DFT results

ZrGaSn (Cmcm)
functional: r2SCAN
n(Sn 5s) per atom summed over filled states: 1.3
tin 5s band centre (filled states only, Fermi level at zero): -7.61 eV
n(Sn 5p) per atom summed over filled states: 2.6
tin 5p band centre (filled states only, Fermi level at zero): -3.40 eV

C₇H₁₄CuN₄S₂ (P2₁)
functional: r2SCAN+rVV10
n(Cu 3d) per atom summed over filled states: 9.3
occupied Cu 3d band center relative to the valence band maximum: -2.44 eV
n(C 2p) per atom summed over filled states: 2.8
occupied C 2p band center relative to the valence band maximum: -5.09 eV
n(N 2p) per atom summed over filled states: 3.7
occupied N 2p band center relative to the valence band maximum: -4.73 eV

Th3P4-type Ce₃S₄
functional: r2SCAN
n(Ce 5d) per atom summed over filled states: 1.7
n(Ce 4f) per atom summed over filled states: 1.3
cerium 4f band centre (filled states only, Fermi level at zero): -0.69 eV
n(S 3p) per atom summed over filled states: 4.6
sulfur 3p band centre (filled states only, Fermi level at zero): -4.34 eV

PdIr₃ (I4/mmm)
functional: r2SCAN
n(Ir 5d) per atom summed over filled states: 7.8
iridium 5d band centre (filled states only, Fermi level at zero): -3.57 eV
n(Pd 4d) per atom summed over filled states: 9.1
palladium 4d band centre (filled states only, Fermi level at zero): -3.94 eV

Fe₂SnP₃O₁₂ (R3̄c)
functional: r2SCAN+U
n(Fe 3d) per atom summed over filled states: 5.6
occupied Fe 3d band center relative to the valence band maximum: -7.35 eV
n(Sn 5s) per atom summed over filled states: 1.3
occupied Sn 5s band center relative to the valence band maximum: -5.33 eV
n(Sn 5p) per atom summed over filled states: 0.9
occupied Sn 5p band center relative to the valence band maximum: -6.47 eV

alpha-cesium bifluoride (I4/mcm)
functional: r2SCAN
n(Cs 5p) per atom summed over filled states: 6.0
occupied Cs 5p band center relative to the valence band maximum: -4.30 eV
n(H 1s) per atom summed over filled states: 0.3
occupied H 1s band center relative to the valence band maximum: -4.61 eV
n(F 2p) per atom summed over filled states: 5.7
occupied F 2p band center relative to the valence band maximum: -0.90 eV

PbFeGe₃O₇(OH)₂·H₂O (P2₁/m)
functional: r2SCAN+U
n(Pb 6s) per atom summed over filled states: 1.9
occupied Pb 6s band center relative to the valence band maximum: -6.44 eV
n(Pb 6p) per atom summed over filled states: 0.8
occupied Pb 6p band center relative to the valence band maximum: -4.54 eV
n(Fe 3d) per atom summed over filled states: 6.2
occupied Fe 3d band center relative to the valence band maximum: -3.03 eV

Y₆Te₂S (C2/m)
functional: r2SCAN+rVV10
n(Y 4d) per atom summed over filled states: 2.2
yttrium 4d band centre (filled states only, Fermi level at zero): -1.80 eV
n(Te 5s) per atom summed over filled states: 1.6
tellurium 5s band centre (filled states only, Fermi level at zero): -12.65 eV
n(Te 5p) per atom summed over filled states: 4.4
tellurium 5p band centre (filled states only, Fermi level at zero): -4.44 eV

C₂₄H₁₆HgMn₂N₄S₆Sb₂ (P1̄)
functional: r2SCAN+rVV10
n(Hg 5d) per atom summed over filled states: 9.9
occupied Hg 5d band center relative to the valence band maximum: -7.03 eV
n(C 2p) per atom summed over filled states: 2.6
occupied C 2p band center relative to the valence band maximum: -6.38 eV
n(Sb 5s) per atom summed over filled states: 1.8
occupied Sb 5s band center relative to the valence band maximum: -8.82 eV

MgSrSb₂ (I4/mmm)
functional: r2SCAN+rVV10
n(Sb 5s) per atom summed over filled states: 1.8
antimony 5s band centre (filled states only, Fermi level at zero): -9.15 eV
n(Sb 5p) per atom summed over filled states: 4.3
antimony 5p band centre (filled states only, Fermi level at zero): -2.37 eV

OsBr₆F₂ (P2₁/c)
functional: r2SCAN+rVV10
n(Os 5d) per atom summed over filled states: 5.9
occupied Os 5d band center relative to the valence band maximum: -3.27 eV
n(Br 4p) per atom summed over filled states: 5.0
occupied Br 4p band center relative to the valence band maximum: -2.65 eV
n(F 2p) per atom summed over filled states: 5.5
occupied F 2p band center relative to the valence band maximum: -4.64 eV

CuEr₂Ge₆ (Amm2)
functional: r2SCAN
n(Ge 4p) per atom summed over filled states: 2.7
germanium 4p band centre (filled states only, Fermi level at zero): -3.66 eV

Ba₃AsP₂ (P6̄2m)
functional: r2SCAN+rVV10
n(Ba 5p) per atom summed over filled states: 6.0
occupied Ba 5p band center relative to the valence band maximum: -13.17 eV
n(As 4s) per atom summed over filled states: 1.8
occupied As 4s band center relative to the valence band maximum: -9.65 eV
n(As 4p) per atom summed over filled states: 4.5
occupied As 4p band center relative to the valence band maximum: -1.66 eV

BiAg₄Sb (F4̄3m)
functional: r2SCAN
n(Sb 5s) per atom summed over filled states: 1.9
antimony 5s band centre (filled states only, Fermi level at zero): -8.92 eV
n(Sb 5p) per atom summed over filled states: 3.4
antimony 5p band centre (filled states only, Fermi level at zero): -3.13 eV

LaYAs2 (R-3m)
functional: r2SCAN+rVV10
n(La 5d) per atom summed over filled states: 2.0
n(La 4f) per atom summed over filled states: 0.2
lanthanum 4f band centre (filled states only, Fermi level at zero): -1.37 eV
n(Y 4d) per atom summed over filled states: 1.9
n(As 4s) per atom summed over filled states: 1.5
arsenic 4s band centre (filled states only, Fermi level at zero): -9.90 eV

Pd₂CaAs₂ (P4/mmm)
functional: r2SCAN
n(Pd 4d) per atom summed over filled states: 9.3
palladium 4d band centre (filled states only, Fermi level at zero): -3.11 eV
n(As 4s) per atom summed over filled states: 1.7
arsenic 4s band centre (filled states only, Fermi level at zero): -11.67 eV
n(As 4p) per atom summed over filled states: 3.8
arsenic 4p band centre (filled states only, Fermi level at zero): -4.06 eV

CeAm2Po3 (Immm)
functional: r2SCAN+rVV10
n(Ce 5d) per atom summed over filled states: 1.9
cerium 5d band centre (filled states only, Fermi level at zero): -3.14 eV
n(Ce 4f) per atom summed over filled states: 1.3
cerium 4f band centre (filled states only, Fermi level at zero): -0.72 eV
n(Am 6d) per atom summed over filled states: 1.7
americium 6d band centre (filled states only, Fermi level at zero): -4.13 eV

Hf4GaSi (P4/mcc)
functional: r2SCAN
n(Hf 5d) per atom summed over filled states: 3.0
hafnium 5d band centre (filled states only, Fermi level at zero): -1.41 eV
n(Ga 4s) per atom summed over filled states: 1.0
gallium 4s band centre (filled states only, Fermi level at zero): -6.62 eV
n(Ga 4p) per atom summed over filled states: 2.5
gallium 4p band centre (filled states only, Fermi level at zero): -2.42 eV

AlNi₁₆La₂ (R3m)
functional: r2SCAN
n(Al 3p) per atom summed over filled states: 2.4
aluminum 3p band centre (filled states only, Fermi level at zero): -4.51 eV

Sc4MgZn3 (P4/mmm)
functional: r2SCAN
n(Sc 3d) per atom summed over filled states: 2.1
scandium 3d band centre (filled states only, Fermi level at zero): -1.43 eV
n(Zn 3d) per atom summed over filled states: 9.9
zinc 3d band centre (filled states only, Fermi level at zero): -7.25 eV

PdNiO (P4/mmm)
functional: r2SCAN
n(Ni 3d) per atom summed over filled states: 8.5
nickel 3d band centre (filled states only, Fermi level at zero): -2.15 eV
n(Pd 4d) per atom summed over filled states: 9.2
palladium 4d band centre (filled states only, Fermi level at zero): -2.34 eV
n(O 2p) per atom summed over filled states: 5.1
oxygen 2p band centre (filled states only, Fermi level at zero): -6.22 eV

HgAg₂GeTe₂S₂ (C2)
functional: r2SCAN+rVV10
n(Ge 4p) per atom summed over filled states: 2.3
n(Te 5s) per atom summed over filled states: 1.8
occupied Te 5s band center relative to the valence band maximum: -11.24 eV
n(Te 5p) per atom summed over filled states: 4.5
occupied Te 5p band center relative to the valence band maximum: -2.60 eV
n(S 3p) per atom summed over filled states: 4.8

C₉H₂₀N₂O₄ (P2₁)
functional: r2SCAN+rVV10
n(N 2p) per atom summed over filled states: 3.9
occupied N 2p band center relative to the valence band maximum: -6.53 eV

ZnAu₄Ag (C2/m)
functional: r2SCAN
n(Ag 4d) per atom summed over filled states: 9.9
silver 4d band centre (filled states only, Fermi level at zero): -4.82 eV
n(Au 5d) per atom summed over filled states: 9.8
gold 5d band centre (filled states only, Fermi level at zero): -4.52 eV
n(Zn 3d) per atom summed over filled states: 10
zinc 3d band centre (filled states only, Fermi level at zero): -7.74 eV